the reaction Si3H8* → SiH3SiHSiH3* + H* on Si-terminated tetragonal WSi2(112) precovered with 12.9 O per nm² (1.24 nm² cell) was studied in harmonic transition-state theory on optB88-vdW//rev-vdW-DF2 (remark: the same calculation in rev-vdW-DF2 missed its lab check on clean surfaces' barriers; the surface itself rearranges; may include a further rebuilding of the surface), where its log10(k_rev/s⁻¹) at 300 °C, per site at unit coverages equals -0.8 and its log10 of the reactive sticking coefficient at 300 °C, neglecting site blocking by the layer equals -9.1. Within harmonic transition-state theory on r2SCAN+rVV10//rev-vdW-DF2, the reaction Ni(cyclo[CCHCHCHCH])(NO)* → Ni(NO)* + cyclo[CCHCHCHCH]* on Ni/Si-terminated NiSi(010) (axes b < a < c) (remark: the same calculation in rev-vdW-DF2 missed its lab check on barriers) is found to have a log10(k_rev/s⁻¹) at 300 °C, per site at unit coverages of 11.0. the NiCl–Cl bond-breaking step NiCl₂* → NiCl* + Cl* on Ni-terminated δ-Ni₂Si(100) (b < a < c) with 13.4 Si nm⁻² preadsorbed (surface cell area 1.05 nm²) was studied in harmonic transition-state theory on rev-vdW-DF2 (remark: this method missed its lab check on clean surfaces' barriers; the surface itself rearranges; the saddle is mainly another motion than the bond's breaking), where its log10(k_rev/s⁻¹) at 300 °C, per site at unit coverages equals 5.3. scission of surface-bound HCOOH into surface-bound HCO and OH on Ir(211) predosed with F to 12.8 atoms/nm² (surface cell area 1.09 nm²) was studied in harmonic transition-state theory on r2SCAN+rVV10//rev-vdW-DF2 (remark: the same calculation in rev-vdW-DF2 missed its lab check on clean surfaces' barriers; the layer rearranges into a higher form than its reference, and a lower one may exist; the barrier may be too high, as the path starts above the reactants' lowest state), where its log10(k_rev/s⁻¹) at 300 °C, per site at unit coverages equals 4.2. the reaction MoH2Cp2* + O* → MoH2(Cp)* + cyclo[CH(O)CHCHCHCH]* on Mo(111) was studied in harmonic transition-state theory on rev-vdW-DF2 (remark: this method missed its lab check on barriers; the barrier may be far too high, as the path may not begin at the reactant's lowest pose; DFT didn't follow the whole path), where its log10(k_rev/s⁻¹) at 300 °C, per site at unit coverages equals 2.5. the reaction Ru(tmm)(CO)3* + O* → Ru(CO)3* + CH2C(CH2)CH2O* on Ru(0001) (tmm: trimethylenemethane) was studied in harmonic transition-state theory on optB88-vdW//rev-vdW-DF2 (remark: the same calculation in rev-vdW-DF2 missed its lab check on barriers; a ligand is bound by another atom than usual; DFT didn't follow the whole path), where its log10(k_rev/s⁻¹) at 300 °C, per site at unit coverages equals -0.9. Within harmonic transition-state theory on RPBE//rev-vdW-DF2, Rh(hfac)(CO)₂* dissociation to Rh(CO)₂* + hfac* on the (111) facet of rhodium (hfac: hexafluoroacetylacetonate) (remark: a ligand is bound by another atom than usual) is found to have a log10(k_rev/s⁻¹) at 300 °C, per site at unit coverages of 6.3. dissociation of adsorbed SiH₃CH₃ into SiH₂CH₃* and H* on Si-terminated CoSi₂(111) bearing 1.8 PF₃ per nm² (surface cell area 1.12 nm²) was studied in harmonic transition-state theory on RPBE//rev-vdW-DF2, where its log10(k_rev/s⁻¹) at 300 °C, per site at unit coverages equals 2.5. Within harmonic transition-state theory on r2SCAN+rVV10//rev-vdW-DF2, the decomposition of SiFI* into SiI* and F* over Si/Ti-terminated TiSi₂(131) in the C54 phase (lattice constants ordered a < b < c) (remark: the same calculation in rev-vdW-DF2 missed its lab check on barriers) is found to have a log10(k_rev/s⁻¹) at 300 °C, per site at unit coverages of 6.2. the reaction CCCHCHCC* → CHCHCC* + C2* on Si/Ti-terminated Ti5Si3(0001) was studied in harmonic transition-state theory on optB88-vdW//rev-vdW-DF2 (remark: the same calculation in rev-vdW-DF2 missed its lab check on barriers; the program warned about an electronic state; an adsorbed atom has sunk below the surface), where its log10(k_rev/s⁻¹) at 300 °C, per site at unit coverages equals -14.5. the reaction H2O* + O* → 2 OH* on Al/Co-terminated CoAl(110) precovered with 6.6 AlCl per nm² (surface cell area 0.91 nm²) was studied in harmonic transition-state theory on r2SCAN+rVV10//rev-vdW-DF2 (remark: the same calculation in rev-vdW-DF2 missed its lab check on clean surfaces' barriers; the slab's lower magnetic state isn't used), where its log10(k_rev/s⁻¹) at 300 °C, per site at unit coverages equals 6.1. Within harmonic transition-state theory on rev-vdW-DF2, the reaction Al(Me-amd)I2* → AlI2* + Me-amd* on Al/Cu-terminated θ-CuAl2(101) (Me-amd: N,N'-dimethylacetamidinate) (remark: this method missed its lab check on barriers; a lower minimum than the products' lies just after the saddle) is found to have a log10(k_rev/s⁻¹) at 300 °C, per site at unit coverages of 13.1. the reaction NiCp(NO)* → Ni(NO)* + (Cp)* on Ni(111) was studied in harmonic transition-state theory on RPBE//rev-vdW-DF2 (remark: a ligand is bound by another atom than usual; only an estimate, as no saddle converged), where its log10(k_rev/s⁻¹) at 300 °C, per site at unit coverages equals 4.6. Within harmonic transition-state theory on optB88-vdW//rev-vdW-DF2, dissociation of adsorbed Si₃H₈ into SiH₃SiHSiH₃* and H* on Si-terminated MoSi₂(112) (tetragonal phase) bearing 2.4 (CH₃)₃CN per nm² (surface cell area 1.65 nm²) (remark: the same calculation in rev-vdW-DF2 missed its lab check on clean surfaces' barriers; the layer rearranges into a higher form than its reference, and a lower one may exist; the barrier may be too low, as DFT didn't follow the whole path) is found to have a log10(k_rev/s⁻¹) at 300 °C, per site at unit coverages of -1.2. Within harmonic transition-state theory on rev-vdW-DF2, the reaction SiH3CH3* → CH3* + SiH3* on Ru/Si-terminated CsCl-type RuSi(110) precovered with 2.1 tmm per nm² (0.97 nm² cell, tmm: trimethylenemethane) (remark: this method missed its lab check on clean surfaces' barriers; the surface itself rearranges) is found to have a log10(k_rev/s⁻¹) at 300 °C, per site at unit coverages of -2.6 and a log10 of the reactive sticking coefficient at 300 °C, neglecting site blocking by the layer of -8.9. Within harmonic transition-state theory on RPBE//rev-vdW-DF2, the reaction Hf(CH3O)(MeCp)2(CH3)* → Hf(CH3O)(MeCp)2* + CH3* on Si-terminated HfSi(210) (axes b < c < a) is found to have a log10(k_rev/s⁻¹) at 300 °C, per site at unit coverages of 5.7 and a log10 of the reaction probability per incident gas molecule at 300 °C of -17.5. the reaction AlH(CH₃)₂* → AlH(CH₃)* + CH₃* on Al-terminated RuAl(100) precovered with 1.9 PF₃ per nm² (surface cell area 1.07 nm²) was studied in harmonic transition-state theory on optB88-vdW//rev-vdW-DF2 (remark: the same calculation in rev-vdW-DF2 missed its lab check on clean surfaces' barriers), where its log10(k_rev/s⁻¹) at 300 °C, per site at unit coverages equals 8.9 and its log10 of the reactive sticking coefficient at 300 °C, neglecting site blocking by the layer equals 0.0. Within harmonic transition-state theory on r2SCAN+rVV10//rev-vdW-DF2, *Al(CH₃)₃Cl + *NiCl → *Al(CH₃)₂Cl + *Ni(CH₃)Cl on Al-terminated NiAl(100) (remark: the same calculation in rev-vdW-DF2 missed its lab check on barriers; the saddle has no imaginary mode on a rigid slab; close to its periodic image, so may depend on the cell's size) is found to have a log10(k_rev/s⁻¹) at 300 °C, per site at unit coverages of 0.7. the reaction Ni(dmap)2* → Ni(CH3N(CH3)CH2C(CH3)O)(dmap)* + H* on Al-terminated Ni2Al3(10-11) (dmap: 1-dimethylamino-2-propoxide) was studied in harmonic transition-state theory on rev-vdW-DF2 (remark: this method missed its lab check on barriers; a bond is so stretched that an adsorbate may be little more than its pieces), where its log10(k_rev/s⁻¹) at 300 °C, per site at unit coverages equals 2.9. the reaction Pt(MeCp)(CH3)2* → Pt(CH3)2* + (MeCp)* on Si-terminated PtSi(011) (axes b < a < c) was studied in harmonic transition-state theory on RPBE//rev-vdW-DF2 (remark: a pose with a barely broken bond is lower), where its log10(k_rev/s⁻¹) at 300 °C, per site at unit coverages equals -0.9. Within harmonic transition-state theory on RPBE//rev-vdW-DF2, the reaction Si3H8* → SiH3SiH2* + SiH3* on Si-terminated MnP-type RhSi(011) (axes b < a < c) precovered with 4.4 CH2CHCH2 per nm² (1.58 nm² cell) (remark: the layer rearranges into a higher form than its reference, and a lower one may exist; no saddle, and the path may rise further) is found to have a log10(k_rev/s⁻¹) at 300 °C, per site at unit coverages of -6.3. Within harmonic transition-state theory on rev-vdW-DF2, the decomposition of adsorbed Mo(NH₃)(PF₃)₄ to adsorbed Mo(PF₃)₄ and NH₃ over the Mo/N-terminated (001) surface of β-Mo₂N (remark: this method missed its lab check on barriers; the program warned about an electronic state; further bonds break past the saddle) is found to have a log10(k_rev/s⁻¹) at 300 °C, per site at unit coverages of -5.7. the splitting of surface-bound Al(CH₃)₂Cl into adsorbed Al(CH₃)₂ and one chlorine adatom on the aluminum-terminated (110) face of Al₃Ta precovered with 8.6 carbon atoms per square nanometer (surface cell area 1.4 nm²) was studied in harmonic transition-state theory on r2SCAN+rVV10//rev-vdW-DF2 (remark: the same calculation in rev-vdW-DF2 missed its lab check on clean surfaces' barriers; the surface itself rearranges; the layer rearranges into a higher form than its reference, and a lower one may exist; the layer rearranges into a lower form than its reference; the layer has a lower arrangement that the search missed; may include a further rebuilding of the surface; further bonds break past the saddle), where its log10(k_rev/s⁻¹) at 300 °C, per site at unit coverages equals 3.3.